According to LAK on r²SCAN geometries, an O atom (bonded to 1 In, 1 Ga and 1 Zn; 3.99 Å from the defect) at an O vacancy holding two H (charge 0; as two H on metals; the missing O was bonded to 2 In, 1 Ga and 1 Zn; nearest metals In at 2.1 Å, Zn at 2.2 Å, Ga at 2.3 Å, In at 2.6 Å and Zn at 3.0 Å) in amorphous InGaZnO4 (remark: such values missed their lab check; a learned potential made the glass) has a ¹⁷O NMR quadrupolar coupling parameter C_Q of 4.00 MHz.
At the r²SCAN with HSE06 band edges level, the point defect Ni_{Ba} in tetragonal perovskite BaTiO3 (under the most favourable growth conditions for the dopant, Δμ_Ni = -1.31 eV and Δμ_Ba = -5.78 eV relative to the elemental phases) (remark: the perfect host is probably unstable at 0 K; not converged with the cell's size; not checked against measurements) shows an E_f(q = +2, EF = E_VBM) of -0.41 eV.
According to HSE06 ΔSCF on r²SCAN+rVV10 geometries, a C atom (in C2H5S; bonded to 2 H, C and S) of the adsorbed product of the step OH* + EtSH → SEt* + H2O on a-SiO2 with OH coverage of 4.1 nm⁻² (adsorption density 0.69 nm⁻²) (remark: not checked against measurements; one small patch, and a learned potential made the glass; the surface is metastable, as it has a lower form; the product may have lower forms) has a core-level C 1s binding-energy shift (relative to C bonded to 2 H, C and S in gaseous EtSH) of -0.33 eV.
According to HSE06 on r²SCAN+rVV10 geometries, rs-Al0.75Sc0.25N with 18.8% Hf and 6.25% charge-compensating vacancies on the cation sites (no applied stress, one SQS realization with cell contents Al24Sc12Hf9N48) (remark: not checked against measurements) has a valence band offset relative to the wurtzite phase (anion-aligned) of 0.11 eV and a LUMO level relative to the wurtzite phase's LUMO, aligned at the anions of -1.17 eV.
At the r²SCAN level, a Si dangling bond (backed by two Si and one Ge, a centre of the Pb family) near the interface of SiO2 on Si0.75Ge0.25(001) strained to Si (0.9 Å into the Si0.75Ge0.25 from interface 1, total charge 0, reaction: Si-H → bare Si + H in a nearby bond) (remark: one path at one site in one model; more than one step, with one saddle converged; the products have a lower arrangement; only H's modes are counted; the same calculation in HSE06 missed its lab check) shows a ZPE(TS) − ZPE(initial state), H isotope of -0.061 eV, a ZPE correction to Ea,fwd with D in place of H of -0.043 eV, a ΔZPE‡_rev (H) of -0.068 eV, a zero-point shift of the backward barrier, ²H of -0.048 eV, a zero-point energy contribution to ΔE of reaction, with hydrogen of 0.007 eV and a ZPE correction to the reaction energy (D) of 0.005 eV.
According to rev-vdW-DF2, tBuOH adsorbed on Ru(0001), with a full layer of H in fcc hollows (coverage 0.99 per nm², intact) (remark: not checked against measurements) has an adsorption energy E_ads (negative = exothermic) of -0.35 eV.
At the HSE level, polar orthorhombic ZrO2 (space group 29) with cation-site Lu at 12.5% and compensating O vacancies on 3.12% of the O sublattice (zero stress, single Zr28Lu4O62 SQS, single domain, axis 1 ∥ long axis, axis 3 ∥ P (fluorite reference)) (remark: not checked against measurements; the polar phase is strongly distorted) shows an elastic stiffness coefficient c11 (Voigt notation) of 328 GPa, an elastic stiffness coefficient c22 (Voigt notation) of 393 GPa, an elastic stiffness coefficient c33 (Voigt notation) of 385 GPa, an elastic stiffness coefficient c23 (Voigt notation) of 132 GPa, an elastic stiffness coefficient c13 (Voigt notation) of 96 GPa and an elastic stiffness coefficient c12 (Voigt notation) of 131 GPa.
At the r²SCAN level, interstitial O in bixbyite In2O3 in Ia-3 (charge 0) shows a Bader charge on a single O atom at 4.1 Å from the defect centre of -1.28 e and a Bader charge on a single O atom at 5.3 Å from the defect centre of -1.28 e.